Simulation summary

LAK with a full core hole on r2SCAN geometries predicts that an O atom (of a hydroxyl; neighbours Zn at 2.01 Å (which has 4 O), Zn at 2.12 Å (4 O), In at 2.14 Å (5 O); H at 1.011 Å; 1.01 Å from the defect) at interstitial H (charge +1; as a hydroxyl; nearest metals Zn at 2.3 Å, Zn at 2.4 Å, Zn at 2.4 Å, In at 2.5 Å and Zn at 2.6 Å) in amorphous In-Ga-Zn oxide (In:Ga:Zn = 1:1:4) (remark: such values missed their lab check; a learned potential made the glass; includes a lasting rearrangement of the glass) has an O K-edge absorption onset shift relative to the same atom without the defect of 1.75 eV and a defect-induced shift of the same atom's O K-edge absorption centroid of 1.51 eV.
LAK with a full core hole on r2SCAN geometries predicts that an O atom (neighbours In at 2.13 Å (which has 5 O), Ga at 2.17 Å (5 O), In at 2.21 Å (5 O), In at 2.25 Å (6 O); 2.35 Å from the defect) at an O vacancy (charge +2; the missing O was bonded to 3 In and 1 Zn; nearest metals In at 2.2 Å, In at 2.4 Å, Zn at 2.5 Å, In at 2.5 Å and Zn at 3.1 Å) in amorphous InGaZnO4 (a-InGaZnO4) (remark: such values missed their lab check; a learned potential made the glass) has an O K-edge absorption onset shift relative to the same atom without the defect of -0.47 eV and a defect-induced shift of the same atom's O K-edge absorption centroid of -0.54 eV.
r2SCAN with a full core hole gives an O atom (neighbours Ga at 1.85 Å (which has 5 O), Zn at 1.97 Å (4 O), Zn at 2.02 Å (4 O), In at 2.25 Å (4 O); 2.87 Å from the defect) at an O vacancy (charge 0; the missing O was bonded to 2 In and 1 Ga; nearest metals In at 1.5 Å, In at 1.6 Å, Ga at 2.9 Å, Ga at 3.1 Å and In at 3.4 Å) in amorphous In-Ga-Zn oxide (In:Ga:Zn = 3:1:2) (remark: such values missed their lab check; a learned potential made the glass; it may ionize in a larger cell; includes a lasting rearrangement of the glass) an O K-edge absorption onset shift relative to the same atom without the defect of -0.72 eV and a defect-induced shift of the same atom's O K-edge absorption centroid of -0.02 eV.
LAK with a full core hole on r2SCAN geometries predicts that an O atom (neighbours Ga at 1.81 Å (which has 4 O), Zn at 1.92 Å (4 O), In at 2.23 Å (5 O); 3.45 Å from the defect) at an O vacancy (charge 0; the missing O was bonded to 2 In and 2 Zn; nearest metals In at 1.7 Å, In at 2.2 Å, Zn at 2.2 Å, Zn at 2.6 Å and In at 3.4 Å) in amorphous In-Ga-Zn oxide (In:Ga:Zn = 4:2:3) (remark: such values missed their lab check; a learned potential made the glass) has an O K-edge absorption onset shift relative to the same atom without the defect of -0.50 eV and a defect-induced shift of the same atom's O K-edge absorption centroid of 0.40 eV.
r2SCAN with a full core hole predicts that an O atom (of a hydroxyl; neighbours Ga at 1.86 Å (which has 4 O), In at 2.14 Å (5 O); H at 1.038 Å; 1.04 Å from the defect) at interstitial H (charge +1; as a hydroxyl; nearest metals Ga at 2.4 Å, In at 2.7 Å, Ga at 2.8 Å, In at 2.9 Å and In at 3.1 Å) in amorphous In-Ga-O with In:Ga = 1:1 (remark: such values missed their lab check; a learned potential made the glass; includes a lasting rearrangement of the glass) has an O K-edge absorption onset shift relative to the same atom without the defect of 1.50 eV and a defect-induced shift of the same atom's O K-edge absorption centroid of 1.36 eV.
r2SCAN with half a core hole gives an O atom (neighbours Ga at 1.82 Å (which has 4 O), Zn at 2.01 Å (4 O), In at 2.08 Å (4 O); 2.77 Å from the defect) at an O vacancy (charge +2; the missing O was bonded to 1 Ga and 3 Zn; nearest metals Ga at 2.1 Å, Zn at 2.2 Å, Zn at 2.3 Å, Zn at 2.7 Å and Zn at 3.2 Å) in a-In–Ga–Zn–O with cation ratio In:Ga:Zn = 2:1:2 (remark: such values missed their lab check; a learned potential made the glass; includes a lasting rearrangement of the glass) an O K-edge absorption onset shift relative to the same atom without the defect of -0.24 eV and a defect-induced shift of the same atom's O K-edge absorption centroid of 0.08 eV.
LAK with a full core hole on r2SCAN geometries gives an O atom (of a hydroxyl; neighbours Zn at 1.92 Å (which has 4 O), Zn at 2.01 Å (4 O), In at 2.45 Å (6 O); H at 0.988 Å; 0.99 Å from the defect) at interstitial H (charge +1; as a hydroxyl; nearest metals Zn at 2.3 Å, Zn at 2.5 Å, Ga at 2.5 Å, In at 2.9 Å and Ga at 3.0 Å) in a-In–Ga–Zn–O with cation ratio In:Ga:Zn = 1:1:2 (remark: such values missed their lab check; a learned potential made the glass) an O K-edge absorption onset shift relative to the same atom without the defect of 2.30 eV and a defect-induced shift of the same atom's O K-edge absorption centroid of 0.81 eV.
r2SCAN with half a core hole gives the O atom (of those within 4 Å) whose 1s level changes most at an O vacancy (charge +2) in amorphous In-Zn-O with In:Zn = 1:1 (remark: such values missed their lab check; a learned potential made the glass; some sites aren't minima in HSE06; some sites include a lasting rearrangement of the glass) a mean change in the oxygen K-edge X-ray absorption onset energy of the same atom on introducing the defect (16 sites) of -0.25 eV, a chemical shift of the O K absorption edge onset relative to the same atom with no defect (bottom of the range over 16 sites) of -0.95 eV, a defect-induced shift of the O K-edge XAS onset for the same atom (highest of 16 sites) of 0.38 eV, a 1σ spread in the O K-edge onset shift across 16 sites of 0.35 eV, a mean shift of the O K-edge absorption onset for the 6 sites coordinated by 2 In and 2 Zn, relative to the same atom in the defect-free structure of -0.25 eV and a mean shift of the O K-edge absorption onset for the 4 sites coordinated by 3 In and 1 Zn, relative to the same atom in the defect-free structure of -0.11 eV.
r2SCAN with half a core hole gives an O atom (neighbours In at 2.07 Å (which has 5 O), In at 2.08 Å (6 O), In at 2.10 Å (5 O); 2.94 Å from the defect) at an O vacancy (charge +2; the missing O was bonded to 3 In; nearest metals In at 2.4 Å, In at 2.6 Å, In at 2.8 Å, In at 3.8 Å and In at 3.9 Å) in amorphous In2O3 (a-In2O3) (remark: such values missed their lab check; a learned potential made the glass) an O K-edge absorption onset shift relative to the same atom without the defect of -0.35 eV and a defect-induced shift of the same atom's O K-edge absorption centroid of -0.11 eV.
r2SCAN with half a core hole predicts that an O atom (neighbours In at 2.09 Å (which has 4 O), In at 2.15 Å (5 O), In at 2.21 Å (5 O), In at 2.44 Å (6 O); 1.77 Å from the defect) at an O vacancy (charge +2; the missing O was bonded to 4 In; nearest metals In at 1.7 Å, In at 2.1 Å, In at 2.3 Å, In at 2.5 Å and Zn at 3.2 Å) in amorphous In-Ga-Zn oxide (In:Ga:Zn = 5:1:6) (remark: such values missed their lab check; a learned potential made the glass; includes a lasting rearrangement of the glass) has an O K-edge absorption onset shift relative to the same atom without the defect of -0.18 eV and a defect-induced shift of the same atom's O K-edge absorption centroid of -0.28 eV.
r2SCAN with half a core hole gives an O atom (of a hydroxyl; neighbours Zn at 2.06 Å (which has 5 O), Ga at 2.08 Å (5 O), In at 2.12 Å (6 O); H at 0.997 Å; 1.0 Å from the defect) at interstitial H (charge +1; as a hydroxyl; nearest metals Zn at 2.5 Å, Ga at 2.5 Å, In at 2.6 Å, Ga at 2.7 Å and In at 2.8 Å) in a-In–Ga–Zn–O with cation ratio In:Ga:Zn = 2:1:1 (remark: such values missed their lab check; a learned potential made the glass) an O K-edge absorption onset shift relative to the same atom without the defect of 2.28 eV and a defect-induced shift of the same atom's O K-edge absorption centroid of 1.21 eV.
r2SCAN with half a core hole predicts that an O atom (of a hydroxyl; neighbours Zn at 1.94 Å (which has 4 O), Ga at 1.96 Å (5 O), Zn at 2.23 Å (5 O); H at 0.978 Å; 0.98 Å from the defect) at interstitial H (charge +1; as a hydroxyl; nearest metals Ga at 2.3 Å, Zn at 2.4 Å, Ga at 2.5 Å, Zn at 2.7 Å and Ga at 2.9 Å) in a-In–Ga–Zn–O with cation ratio In:Ga:Zn = 1:2:1 (remark: such values missed their lab check; a learned potential made the glass) has an O K-edge absorption onset shift relative to the same atom without the defect of 2.28 eV and a defect-induced shift of the same atom's O K-edge absorption centroid of 1.37 eV.